tetragonal In2PdRhLa [P4/nmm, no. 129]
functional: DFT (r2SCAN)
width of hyperbolic range: 0.00 eV
mean interband ε2 from 800 to 2500 nm: 39

monoclinic PtPbLi4O6 [C2, no. 5]
functional: r²SCAN with spin–orbit coupling
valence spin splitting: 81 meV
conduction spin splitting: 0.00 meV
conduction spin splitting coefficient α: 0.09 eV Å

Ag6Ga8Sn [R-3]
functional: DFT (r2SCAN)
interband ε2 (3 eV): 9.1
interband ε2 (5 eV): 3.6

orthorhombic Ir6ZrY5 [Immm, no. 71]
functional: DFT (r2SCAN)
reflectance (450 nm): 34 %
reflectance (550 nm): 46 %
reflectance (633 nm): 59 %
reflectance (650 nm): 61 %

orthorhombic SnInMgCa [Pmmm, no. 47]
functional: DFT (r2SCAN)
states at the Fermi level per eV per atom of its element (Ca 3d): 0.32
states at the Fermi level per eV per atom of its element (In 5s): 0.097
states at the Fermi level per eV per atom of its element (In 5p): 0.36
states at the Fermi level per eV per atom of its element (Sn 5s): 0.051
states at the Fermi level per eV per atom of its element (Sn 5p): 0.31

monoclinic SnIn3Ir2Sr2 [Cm, no. 8]
functional: DFT (r2SCAN)
elastic constant (C11): 74.5 GPa
elastic constant (C12): 38.3 GPa
elastic constant (C13): 36.0 GPa
elastic constant (C22): 125 GPa
elastic constant (C23): 72.1 GPa
elastic constant (C33): 104 GPa

orthorhombic SnTiAg2S4 [Pmn21, no. 31], 119Sn Mössbauer spectrum
functional: DFT (r2SCAN)
isomer shift against CaSnO3 or SnO2 (Sn): 3.59 mm/s
quadrupole splitting (Sn): 0.58 mm/s
field gradient Vzz (Sn): -6.66 ×10²¹ V/m²
field gradient's asymmetry (Sn): 0.52

rhombohedral RhEuSr3O6 [R-3c, no. 167]
functional: DFT (r2SCAN)
electrons per atom (filled shells, Eu 5d): 1.3
band centre from the valence band top (filled shells, Eu 5d): -3.35 eV
electrons per atom (filled shells, Eu 4f): 6.3
band centre from the valence band top (filled shells, Eu 4f): -0.86 eV
electrons per atom (filled shells, Rh 4d): 7.3
band centre from the valence band top (filled shells, Rh 4d): -2.61 eV